Calculated properties

DFT-r2SCAN run on LiGa4PbAs3 (space group P-43m, cubic) finished: magnetic moment = 0.00 μB/atom
DFT-r2SCAN run on SrBiCrTcO6 (space group R3, rhombohedral) finished: density = 7.41 g/cm³, energy above competing phases = 27 meV/atom, cohesive energy = 5.20 eV/atom